Calculated properties

crystal, space group, theory, computed E_g [eV]
Zn4SnGe4As6Te, F-43m, r²SCAN, 0.00
SrInO₂(NO₂), No. 11, r²SCAN, 2.25